{"compound": "MoWS₂Se₂", "space_group": "P6̄m2", "system": "substitutional As on the S site, (0001) biaxial strain ε∥ = +1.5% (ordered-cell indexing), 25% As", "method": "RPBE", "remark": "doubtful", "total magnetization of the cell [μB]": 0.071, "largest single-site spin moment (m_max) [μB]": 0.057}
{"compound": "diaspore (HAlO₂)", "space_group": "Pnma", "system": "(0 1 0) surface, slab thickness = 7.1 Å", "method": "DFT-PBE", "electron affinity [eV]": 2.59}
{"compound": "MgAg₂C₂O₆", "space_group": "P1̄", "method": "SevenNet-l3i5 (machine-learned potential)", "cell volume per atom [Å3/atom]": 11.6}
{"compound": "Zr₄HfC₂N₃", "space_group": "Cm", "system": "neutral N-site vacancy (site 3 of 3), relative to the pure elements, supercell of 30 atoms", "method": "DFT-r2SCAN", "remark": "doubtful: it includes the strain energy of another functional's geometry", "defect formation enthalpy ΔHf [eV]": 3.57}
{"compound": "Ag₂Pd", "space_group": "Immm", "method": "PET-MAD-S 1.6 (machine-learned potential)", "cell volume per atom [Å3/atom]": 16.5}
{"compound": "Li₂NaKTe₂", "space_group": "Pmma", "method": "DFT-PBEsol", "a [Å]": 6.556, "b-axis length [Å]": 6.587, "cell length c [Å]": 7.489, "mass density [g/cm^3]": 3.401, "mean NN distance [Å]": 2.983, "shortest interatomic contact [Å]": 2.791}
{"compound": "Ga₂AlInO₆", "space_group": "R3", "method": "PW91", "ΔEf [eV/atom]": -2.10}
{"compound": "wurtzite CuCl", "space_group": "P63mc", "system": "(11-20) surface, 3.8 Å film", "method": "DFT-PBE", "ionization potential [eV]": 4.86}
{"compound": "MoWO₆", "space_group": "Pm", "system": "2D sheet, 1 monolayer", "method": "DFT (LDA)", "remark": "doubtful", "electron affinity [eV]": 7.22}
{"compound": "Al₃CuPt", "space_group": "P3m1", "system": "neutral antisite Al on the Cu sublattice, cell size N_atoms = 30", "method": "DFT-PBEsol", "average outward displacement of the defect's nearest neighbors [Å]": 0.058, "maximum atomic displacement in the host lattice [Å]": 0.136}
{"compound": "Sb₂InGaSe₄Te₂", "space_group": "Cm", "method": "PBE+D3(BJ)", "cell volume per atom [Å3/atom]": 26.3}
{"compound": "PdSe₂", "space_group": "Pa3̄", "method": "DFT-r2SCAN", "average DOS within approximately ±0.4 eV of the Fermi level [states/eV per atom]": 0.542}
{"compound": "HfZrN", "space_group": "Pmn21", "system": "neutral Zr vacancy, 24-atom cell, from the pure elements", "method": "DFT-r2SCAN", "defect formation enthalpy ΔHf [eV]": 3.96}
{"compound": "K4AgAuBi2", "space_group": "C2/m", "method": "DFT-r2SCAN", "electron effective mass m* [mₑ]": 0.24}
{"compound": "AlGaO₃", "space_group": "P1", "system": "neutral O-site vacancy (site 2 of 6), relative to the pure elements, supercell of 30 atoms", "method": "DFT (LDA)", "remark": "doubtful: it includes the strain energy of another functional's geometry", "defect formation enthalpy ΔHf [eV]": 7.03}
{"compound": "gamma-Y2Si2O7", "space_group": "P21/c", "system": "(010) surface, 5.4 Å film", "method": "MACE-MPA-0+D3(BJ) (machine-learned potential)", "surface energy γ [J/m²]": 1.33}
{"compound": "half-Heusler FeTaSb(1 1 0) surface", "space_group": "F4̄3m", "system": "slab thickness = 14.7 Å", "method": "DFT-r2SCAN", "remark": "doubtful", "surface energy γ [J/m²]": 2.24}
{"compound": "CdGeBr6", "space_group": "R3", "system": "sheet, 1 layer", "method": "r²SCAN+D3(BJ)", "ionization potential [eV]": 7.29}
{"compound": "HgSbSe₂S", "system": "2D sheet", "method": "DFT-PBE", "remark": "doubtful", "ionization potential [eV]": 5.58}
{"compound": "SnMg(1 0 0) surface", "space_group": "Pmmn", "system": "slab thickness = 10.6 Å", "method": "DFT-PBEsol", "remark": "doubtful: it includes the strain energy of another functional's geometry", "surface energy γ [J/m²]": 0.63}
{"compound": "Mn₂AsPS₆", "system": "2D sheet", "method": "DFT-r2SCAN", "remark": "doubtful: the result may owe much to the strain of another method's geometry", "largest single-site spin moment (m_max) [μB]": 3.626}
{"compound": "Zn₂TeS", "space_group": "P4̄m2", "method": "revPBE+D3(BJ)", "ΔH_mix relative to ZnTe (F4̄3m) and ZnS (F4̄3m) [meV/atom]": 54.52}
{"compound": "SiC(101̄0) surface", "space_group": "P6₃/mmc", "system": "slab thickness = 4.9 Å", "method": "PBE+D3", "electron affinity [eV]": 5.69, "measured": "SiC (4H, P63mc): electron affinity = 3.17 eV"}
{"compound": "TiHfMg₄O₈", "space_group": "C2/m", "system": "neutral H interstitial defect, cell size N_atoms = 28", "method": "DFT-r2SCAN", "maximum atomic displacement in the host lattice [Å]": 0.247}